DFT results

Task: estimate the DFT-HSE06 result for Ba2Au2HgH6 in C2/m.
Answer: calculated minimum direct energy gap 1.46 eV, bandgap calculated with spin–orbit coupling (SOC) 1.04 eV and calculated lowest direct bandgap including spin-orbit interaction 1.38 eV

Task: estimate the DFT-HSE06 result for YIn2GaBr6 in R3, no. 146.
Answer: calculated minimum direct energy gap 3.58 eV and bandgap calculated with spin–orbit coupling (SOC) 3.51 eV

Q: What does DFT-HSE06 give for Li4NCl in R-3m, no. 166?
A: The calculated minimum direct energy gap is 3.04 eV and the bandgap calculated with spin–orbit coupling (SOC) is 2.83 eV.

Task: estimate the r²SCAN+rVV10 result for K3SmTb2Te6 in C2/m, no. 12 (remark: 4f levels left out).
Answer: calculated minimum direct energy gap 2.13 eV, bandgap calculated with spin–orbit coupling (SOC) 1.22 eV and calculated lowest direct bandgap including spin-orbit interaction 2.00 eV

Task: estimate the DFT-HSE06 result for KLiThTe3 in Cmcm.
Answer: calculated minimum direct energy gap 2.32 eV, bandgap calculated with spin–orbit coupling (SOC) 1.92 eV and calculated lowest direct bandgap including spin-orbit interaction 2.09 eV

Task: estimate the DFT-HSE06 result for FrSn2Cl5 in I4/mcm, no. 140.
Answer: calculated minimum direct energy gap 3.93 eV, bandgap calculated with spin–orbit coupling (SOC) 3.80 eV and calculated lowest direct bandgap including spin-orbit interaction 3.86 eV

Task: estimate the DFT-HSE06 result for Tl2Cu2USe4 in C2/m, no. 12.
Answer: calculated minimum direct energy gap 1.76 eV

Q: What does DFT-HSE06 give for LiAgSn2Cl6 in R3, no. 146?
A: The calculated minimum direct energy gap is 4.46 eV, the bandgap calculated with spin–orbit coupling (SOC) is 4.28 eV and the calculated lowest direct bandgap including spin-orbit interaction is 4.40 eV.

Q: What does DFT-r2SCAN give for Li2NbOF5 in C2, no. 5?
A: The calculated minimum direct energy gap is 5.26 eV.

Q: What does DFT-HSE06 give for NaCdAlCl6 in P312, no. 149?
A: The calculated minimum direct energy gap is 5.74 eV and the bandgap calculated with spin–orbit coupling (SOC) is 5.62 eV.

Task: estimate the r²SCAN+U+rVV10 result for Tl2CuBrCl3 in Cmmm.
Answer: calculated minimum direct energy gap 0.88 eV and bandgap calculated with spin–orbit coupling (SOC) 0.55 eV

Q: What does DFT-HSE06 give for ordered Sn0.5Ge0.5O2 in Cmmm, no. 65?
A: The calculated minimum direct energy gap is 2.97 eV, the bandgap calculated with spin–orbit coupling (SOC) is 2.97 eV and the calculated lowest direct bandgap including spin-orbit interaction is 2.97 eV.

Q: What does DFT-HSE06 give for K2NiVS4 in Fddd, no. 70?
A: The calculated minimum direct energy gap is 2.03 eV.

Q: What does DFT-HSE06 give for Ba2CeInS5 in Cmc2_1, no. 36?
A: The calculated minimum direct energy gap is 2.28 eV.

Q: What does DFT-HSE06 give for CAS2 (CaAl2Si2O8) in P-1, no. 2?
A: The calculated minimum direct energy gap is 6.74 eV and the bandgap calculated with spin–orbit coupling (SOC) is 6.64 eV.

Q: What does DFT-HSE06 give for Zn2(SeO3)F2 in Pnma?
A: The calculated minimum direct energy gap is 6.19 eV and the bandgap calculated with spin–orbit coupling (SOC) is 6.18 eV.

Task: estimate the r²SCAN+U result for KV3Si2O9 in P6_3/mmc, no. 194.
Answer: calculated minimum direct energy gap 1.39 eV

Q: What does DFT-HSE06 give for americium(III) iodide (AmI3) in Cmcm, no. 63?
A: The calculated minimum direct energy gap is 0.64 eV.

Task: estimate the DFT-HSE06 result for Li4YOsO6 in C2, no. 5.
Answer: calculated minimum direct energy gap 2.93 eV

Q: What does DFT-r2SCAN give for NaTi2SbO6 in P4mm, no. 99?
A: The calculated minimum direct energy gap is 3.21 eV and the bandgap calculated with spin–orbit coupling (SOC) is 2.16 eV.

Task: estimate the DFT-HSE06 result for La2CdGeO6 in R-3.
Answer: calculated minimum direct energy gap 4.76 eV and bandgap calculated with spin–orbit coupling (SOC) 4.74 eV

Task: estimate the DFT-r2SCAN result for La3BeAlS7 in P6_3, no. 173.
Answer: calculated minimum direct energy gap 2.77 eV

Q: What does r²SCAN+rVV10 give for C2H2O4Pb in P212121?
A: The calculated minimum direct energy gap is 4.15 eV and the bandgap calculated with spin–orbit coupling (SOC) is 3.78 eV.

Task: estimate the DFT-HSE06 result for Zn2VO3(PO4) in Cm, no. 8.
Answer: calculated minimum direct energy gap 4.06 eV and bandgap calculated with spin–orbit coupling (SOC) 3.92 eV